Formula & Symmetry & Case & Method & Remark & Result \\
\hline
tungsten carbide & P-6m2, hexagonal & He$_{\mathrm{i}}$ diffusion & r2SCAN meta-GGA & not checked against measurements & migration barrier for diffusion along [001] (without zero-point energy) 1.22 eV; migration barrier for diffusion along [001] (with zero-point energy) 1.22 eV \\
osmium & P6$_{3}$/mmc, hexagonal & C$_{\mathrm{i}}$ diffusion & PBEsol on rescaled r2SCAN geometries & the same calculation in r2SCAN missed its lab check on diffusivities & migration barrier for diffusion along [001] (without zero-point energy) 1.53 eV; migration barrier for diffusion along [001] (with zero-point energy from r2SCAN) 1.53 eV \\
Ta$_{5}$N$_{6}$ & P6$_{3}$/mcm, hexagonal & F$_{\mathrm{i}}$ diffusion & r2SCAN+rVV10 on rescaled r2SCAN geometries & not checked against measurements; the real crystal is probably full of vacancies, unlike this ideal one & migration barrier for diffusion along [001] (without zero-point energy) 2.51 eV; migration barrier for diffusion along [001] (with zero-point energy from r2SCAN) 2.54 eV \\
zirconium disilicide & Cmcm, orthorhombic & C$_{\mathrm{i}}$ diffusion & r2SCAN meta-GGA & not checked against measurements; one hop wasn't confirmed by a DFT saddle, so a barrier may be higher & migration barrier for diffusion along [001] (without zero-point energy) 1.19 eV; migration barrier for diffusion along [001] (with zero-point energy) 1.15 eV \\
tantalum nitride & P-62m, hexagonal & P$_{\mathrm{i}}$ diffusion, at rest P takes a site of N and pushes that atom out & r2SCAN meta-GGA & not checked against measurements; the small cell strains the interstitial, raising its energy; the small cell strains the saddle, raising its energy; a lower path may have been missed & migration barrier for diffusion along [001] (without zero-point energy) 4.75 eV; migration barrier for diffusion along [001] (with zero-point energy) 4.74 eV \\